According to GGA-PBEsol, tetragonal ZrTaFe2 [P4/mmm, No. 123] (with the lattice vectors of ZrTaRu2) has a DOS near EF (about ±0.2 eV) of 0.841 states/eV per atom, an average Fermi velocity of 2.853 10⁵ m/s, a DOS spin polarization near EF of 52.47 % and a largest on-site spin moment of 0.916 Bohr magnetons.